Computed values

Crystal; Symmetry; Theory; Result
LaPdAl; No. 189; DFT-r2SCAN; "mean Bader basin volume (La) 22.2 Å³; mean Bader basin volume (Pd) 27.4 Å³; mean Bader basin volume (Al) 16.5 Å³"
NbV5Ru4; No. 123; DFT-r2SCAN; "mean Bader basin volume (Nb) 16.3 Å³; mean Bader basin volume (V) 10.0 Å³; mean Bader basin volume (Ru) 18.0 Å³"
Sc2Rh2Ga3; No. 12; DFT-r2SCAN; "mean Bader basin volume (Sc) 11.3 Å³; mean Bader basin volume (Rh) 22.1 Å³; mean Bader basin volume (Ga) 16.7 Å³"
CsCeS2F; P21/m; r²SCAN+rVV10; "mean Bader basin volume (Cs) 37.5 Å³; mean Bader basin volume (Ce) 18.3 Å³; mean Bader basin volume (S) 35.4 Å³; mean Bader basin volume (F) 17.9 Å³"
ScMn4Si2; No. 65; DFT-r2SCAN; "mean Bader basin volume (Sc) 11.3 Å³; mean Bader basin volume (Mn) 13.2 Å³; mean Bader basin volume (Si) 19.0 Å³"
VCrCoGa; No. 216; DFT-r2SCAN; "mean Bader basin volume (V) 10.4 Å³; mean Bader basin volume (Cr) 11.9 Å³; mean Bader basin volume (Co) 13.7 Å³; mean Bader basin volume (Ga) 13.6 Å³"
La5Ag2; No. 15; DFT-r2SCAN; "mean Bader basin volume (La) 32.0 Å³; mean Bader basin volume (Ag) 35.9 Å³"
TlAg2ICl6; No. 1; r²SCAN+rVV10; "mean Bader basin volume (Tl) 18.1 Å³; mean Bader basin volume (Ag) 20.5 Å³; mean Bader basin volume (I) 35.2 Å³; mean Bader basin volume (Cl) 28.2 Å³"